formula & system & method & remark & result \\
\hline
Q³ α-cristobalite SiO$_2$(101) surface (4.9 SiOH nm⁻²) & band of the antisymmetric C-H stretch of CH3 bonded to N (the lower in wavenumber of 2 such; 6 modes per cell) at the reacting site after the step O-Mo(NMe2)3* → O-MoH(NMe2)2* + MeN=CH2 (earlier: Mo(NMe2)4 binds at O-H and loses NMe2 as HNMe2), cell area 1.6 nm² & PBEsol & the product may have lower forms & mean bond length ⟨r⟩ of the stretching bonds 1.107 Å \\
monoclinic HfO$_2$ & Mg–Nb complex (MgHf–NbHf), charge -2, spin 1/2, about C1 symmetry, nucleus: O with 3 Hf at 2.15 to 2.25 Å and 1 Nb at 2.18 Å, 2.18 Å from the atom with the most spin & HSE06 & - & ¹⁷O isotropic hyperfine coupling constant 1.78 MHz; axial component of the ¹⁷O hyperfine tensor, (A∥ − A$_{iso}$)/2 -3.85 MHz; quadrupolar coupling constant χ of oxygen-17 -1.09 MHz; nuclear quadrupole coupling asymmetry η 0.17; atomic spin population (Voronoi partitioning) 0.035 electrons; p contribution to the site's PAW-sphere spin magnetisation 0.008 electrons \\